DFT results

the CoPtSi2(010) surface (space group Pmc21, orthorhombic) (5.9 Å thick film) was studied in PBEsol, where its surface energy equals 2.36 J/m2.
SiGe7 (space group P-43m, cubic) was studied in LDA, where its mean atomic volume equals 21.5 Å³/atom.
Within r²SCAN, the CaFe2PAs(100) surface (space group I4mm, tetragonal) (7.8 Å thick film) (remark: doubtful) is found to have an E_vac − EF of 4.20 eV.
HfTiGe2Si2 (space group C2, monoclinic) was studied in PBE, where its shortest interatomic distance equals 2.631 Å.
Within HSE06, the chalcopyrite CGSe(110) surface (space group I-42d, tetragonal) (7.8 Å thick film) is found to have an ionization potential (IP) of 5.77 eV.
the wurtzite indium monophosphide(10-10) surface (space group P63mc, hexagonal) (3.6 Å thick film) was studied in PBE+D3, where its surface energy equals 0.55 J/m2. Experimentally, InP (F-43m) has a surface energy of 0.86 J/m² ((110) face, fracture surface energy).
CoPdSi2 (space group P21) was studied in PBEsol, where its a equals 4.590 Å, its unit cell dimension b equals 4.612 Å, its lattice parameter c equals 4.604 Å, its ρ equals 7.551 g/cm³, its mean distance to the closest neighbouring atom equals 2.379 Å and its lattice angle β of the conventional cell equals 91.80 degrees.
the D019 Fe3Ge(0001) surface (space group P63/mmc, hexagonal) (6.2 Å thick film) was studied in PBEsol, where its mean distance to the closest neighbouring atom equals 2.485 Å, its separation of the film's two opposite outermost atomic planes equals 4.552 Å and its shortest interatomic distance equals 2.460 Å.
Within PBE, the InGaAlAs3(11-20) surface (space group P3m1, trigonal) (4.2 Å thick film) is found to have a surface energy of 0.43 J/m2.
K4ZnP2 (space group R-3m) was studied in PBE (remark: doubtful), where its static εr equals 8.8.
Within PBE0@PBE, a sheet of WMoSe4 (space group Pmmn) (1 layer) is found to have an EA of 2.99 eV.
A neutral vacant I site (Va(I)) in lithium iodate (LiIO3) (space group P3, trigonal) (30 atoms per supercell) was studied in LDA (remark: doubtful), where its total spin magnetic moment of the cell equals 0.002 Bohr magnetons and its largest on-site spin moment equals 0.000 Bohr magnetons.
Within PBEsol, the (11-20) surface plane of thallium arsenic selenide (Tl3AsSe3) (space group R3m, rhombohedral) (9.8 Å thick film) is found to have a surface energy of 0.26 J/m2.
the WMoN2(110) surface (space group I4mm, tetragonal) (6.0 Å thick film) was studied in PBE, where its mean distance to the closest neighbouring atom equals 2.015 Å, its separation of the film's two opposite outermost atomic planes equals 4.353 Å and its shortest interatomic distance equals 1.948 Å.
CaBi2 (space group Cmcm) was studied in r²SCAN, where its density of states within about 0.2 eV of the Fermi energy equals 0.340 states/eV per atom.
Hf3ZrN4 (space group Imm2, orthorhombic) was studied in SevenNet-0 (machine-learned potential), where its heat of formation equals -1.74 eV per atom.
SnSi2Ge3 (space group Cm, monoclinic) was studied in PET-OMat-S (machine-learned potential), where its mean atomic volume equals 24.3 Å³/atom.
BaTe2O6 (space group Cmcm, orthorhombic) was studied in PBEsol, where its average electronic part of the relative permittivity equals 4.694 and its mean long-wavelength refractive index equals 2.167.
Within r²SCAN, the neutral N interstitial (N(i)) in Ir3SnO8 (space group P2/m, monoclinic) (24 atoms per supercell, pure elements as reference) (remark: doubtful: it includes the strain energy of another functional's geometry) is found to have a defect formation energy of 4.37 eV.
Within PBEsol, PbCd5Se3S2Te (space group Cm) is found to have a mean atomic volume of 29.5 Å³/atom.
Within PBEsol, Al2AsP (space group Cm, monoclinic) is found to have a mean atomic volume of 21.7 Å³/atom.
the GaAlN2(11-20) surface (space group P3m1, trigonal) (4.8 Å thick film) was studied in PBE, where its surface energy equals 1.98 J/m2.
Within PBEsol, the LiMg2Sn(010) surface (space group Cm, monoclinic) (10.0 Å thick film) is found to have a density of states within about 0.2 eV of the Fermi energy of 0.346 states/eV per atom.
Within RPBE, the Sn2CGe(11-20) surface (space group R3m, rhombohedral) (7.9 Å thick film) (remark: doubtful: it includes the strain energy of another functional's geometry) is found to have a surface energy of 0.39 J/m2.
Within PET-OMat-S (machine-learned potential), InAl4Sb5 (space group R3m) is found to have a shear modulus (VRH average) of 24.98 GPa, a Hill Young's modulus EH of 63.24 GPa, a C11 of 82.15 GPa, a C12 of 28.65 GPa, a C13 of 23.19 GPa and a C33 of 91.33 GPa.
AlGaP2 (space group P-4m2, tetragonal) was studied in PBE, where its highest zone-center phonon frequency of the computed cell equals 423.8 cm-1 and its enthalpy of mixing ΔH_mix from the F-43m end members AlP and GaP equals 2.082 meV/atom.
A sheet of germanium(II) bromide (GeBr2) was studied in PBE, where its ionization potential (IP) equals 6.35 eV.
Within revTPSS, the Pb5S4Se(010) surface (space group Immm, orthorhombic) (11.9 Å thick film) is found to have an EA of 3.22 eV.
In4AlGaSb6 (space group Pm, monoclinic) was studied in r²SCAN, where its enthalpy of mixing ΔH_mix from the Pm end members In2GaSb3 and In2AlSb3 equals 0.369 meV/atom.
the NaHfGa8(010) surface (space group C2/m, monoclinic) (6.7 Å thick film) was studied in PBE, where its density of states within about 0.2 eV of the Fermi energy equals 0.466 states/eV per atom.
the YSc2N3(010) surface (space group Immm, orthorhombic) (6.9 Å thick film) was studied in LDA, where its surface energy equals 1.39 J/m2.
Within WC, the AgCuZn2(110) surface (space group P4/mmm, tetragonal) (6.4 Å thick film) is found to have a surface energy of 1.55 J/m2.